Computed values

manganese metal (Mn) in Fm-3m (relaxed from Fmmm) was studied in DFT (PBEsol), where its D_calc equals 8.809 g/cm^3, its mean nearest-neighbour (NN) spacing equals 2.447 angstrom, its a-axis lattice constant equals 3.460 angstrom and its smallest separation between any manganese atom and another atom equals 2.447 angstrom. As measured, Mn (α, I-43m) has a density of 7.47 g/cm³ (293 K).

Within DFT (PBEsol), LiAgSe in F-43m is found to have a D_calc of 5.546 g/cm^3, a mean nearest-neighbour (NN) spacing of 2.661 angstrom, an a-axis lattice constant of 6.145 angstrom and an avg. NN distance at the Se site (8 neighbors) of 2.661 angstrom.